When CaB2C2 (space group I4/mcm) is calculated with DFT-PBEsol, the E_f is -0.4 eV per atom.

When Sn at the Ga position (SnGa) (next to 3 As and 1 P) in ordered GaP0.2As0.8 (space group #82) (1 out of 15) is calculated with MACE-MPA-0 (machine-learned potential), the energy of substitution is 0.9 eV.

We ran DFT-PBE on a neutral vacant N site (VN) (site 2 of 3) in HfZr5N6 (space group #187) (36-atom host supercell) and found that its electronic DOS in a window of about ±0.4 eV centered on the Fermi energy is 0.301 states/eV per atom.

When Fe2Ni3 (space group #12) is calculated with DFT-r2SCAN (remark: doubtful: it includes the strain energy of another functional's geometry), the E_f is 0.0 eV per atom.